Simulation summary

Calculations on monoclinic Mg₂Cd₃SeS₄ (space group Cm, #8) with SCAN+rVV10 (remark: doubtful: it includes the strain energy of another functional's geometry) yield a formation energy of -1.10 eV atom⁻¹. With r²SCAN, we obtain for RhPdO₂ delafossite a formation energy of -0.74 eV atom⁻¹. With vdW-DF-C09, we obtain for monoclinic InAl₆P₄Sb₃ (space group Cm, #8) (remark: doubtful: it includes the strain energy of another functional's geometry) a formation energy of -0.31 eV atom⁻¹. With PET-MAD-S 1.6 (machine-learned potential), we obtain for W3Mo5 (space group Fmmm) a formation energy of 0.00 eV atom⁻¹.